Simulation summary

HSE06 run on Ba2OTe (P4/nmm), constrained to the Sr2OTe lattice finished: calculated band gap Eg = 2.27 eV; vs lab value: unstrained Ba2OTe (P4/nmm): optical gap = 3.0 eV (approximate value)
HSE06 run on Ba-Ca-Ir-Ga compound BaCaIrGa (R3m) finished: electronic density of states near the Fermi level (within about 0.2 eV) = 0.586 states/eV per atom
HSE06 run on cadmium germanium nitride (CdGeN2) (I-42d) finished: E_form = 0.01 eV/atom
SevenNet-l3i5 (machine-learned potential) run on SrMgBiH (strontium magnesium bismuth hydride) (P4/nmm) finished: lowest optical-branch frequency at the BZ center (negative for an imaginary mode) = 31.45 cm^-1
r2SCAN run on Mg2Hg2ZnS5 (magnesium mercury zinc sulfide) (R3m), (11-20) plane strained biaxially by -0.75% finished: E_strained − E_unstrained = 0.777 meV per atom, ⟨σ∥⟩ (tension positive) = -0.712 GPa
GFN1-xTB (tight binding) run on luzonite-type InGa3N4, +2% [110] uniaxial strain, lateral dimensions fixed finished: E_strained − E_unstrained = 2.738 meV per atom, σ (uniaxial, tension positive) = 3.128 GPa
HSE06+D3 run on IBrCl2 (P-1) finished: calculated min. direct gap = 2.787 eV
MACE-MPA-0 (machine-learned potential) run on Ti-Pt-Hg compound TiPtHg (P4/nmm), [100], [001] shear strain component = +1.2% (remark: without LO-TO splitting) finished: maximum zone-center phonon frequency (no LO-TO splitting) = 184 cm^-1
r²SCAN50+SOC run on SrCa2PbTe3Se (Pm) (remark: doubtful: it includes the strain energy of another functional's geometry) finished: SrCa2PbTe4–SrCa2PbSe4 mixing energy (P2/m endmembers as reference) = 20.43 meV per atom
HSE06 run on CuGa2AsS2 (I-4m2), +2% [100] uniaxial strain, lateral dimensions fixed (remark: doubtful: two programs disagree under PBEsol) finished: maximum first-shell S–neighbour separation r_max = 2.364 Å
rVV10 run on Ge2STe3 (Cm), constrained to the Si2STe3 lattice (remark: without LO-TO splitting) finished: maximum zone-center phonon frequency (no LO-TO splitting) = 348 cm^-1
PBEsol run on MnCo2AuN (manganese cobalt gold nitride) (P4/mmm) finished: bulk modulus B = 214 GPa